[DFT-r2SCAN] CaNi5Al7 in Imm2: real dielectric function ε_1(633 nm) = -4.3, imaginary part of the dielectric function at 633 nm = 14
[DFT-r2SCAN] Ni2CuIn in Pmmn: real dielectric function ε_1(633 nm) = -5.7, imaginary part of the dielectric function at 633 nm = 17